DFT results

In substituting for Al at the Σ5 (310)[001] symmetric tilt grain boundary in θ-CuAl2, one solute atom per 0.91 nm²; r2SCAN meta-GGA (remark: not checked against measurements); Rice-Wang ΔW<sub>sep</sub> per solute, most favorable free-surface site on either side of the fracture (< 0 embrittling): -0.60 eV; solute-induced change in work of separation, with the solute at its most stable site on either fracture surface: -0.11 J/m²; ΔE<sub>seg</sub>,surf vs substitutional site in bulk CuAl<sub>2</sub>, most stable site on either fracture surface, negative if bound: -0.95 eV
interstitial N at the coincidence interface of Si-terminated CoSi2(111) with two sheets of graphene, one solute atom per 1.10 nm², matched at 3:7 surface cells, rotated by 10.9°, graphene strained by 0.1% and 0.1%; r2SCAN+rVV10 (remark: the same calculation in r2SCAN missed its lab check; an idealized interface, with no sites tried inside the graphene); change in ideal work of separation per segregant atom, Rice-Wang thermodynamic model, segregant on the CoSi<sub>2</sub> fracture surface (negative if embrittling): -0.02 eV
V at the (10-12)[1-210] symmetric tilt grain boundary of hcp Ru, areal solute density 1/0.69 nm⁻²; r2SCAN meta-GGA (remark: only its sign was checked against measurements); Rice-Wang ΔW<sub>sep</sub> per solute, most favorable free-surface site on either side of the fracture (< 0 embrittling): -0.07 eV; solute-induced change in work of separation, with the solute at its most stable site on either fracture surface: -0.02 J/m²
Ru dopant at the coincident-lattice interphase boundary between Rh(111) and body-centred cubic Ta(110), area per solute 0.75 nm², surface cell ratio 6:5, relative rotation 19.5°, residual Ta strain -0.4% / -2.4%; RPBE (remark: the same calculation in r2SCAN missed its lab check; an idealized interface, with no sites tried inside the Ta; the conductor would break within itself first); effect of solute on work of separation, per solute atom, Rice-Wang (positive = cohesion-enhancing, negative = embrittling), Ta-side fracture surface carrying the solute: -0.41 eV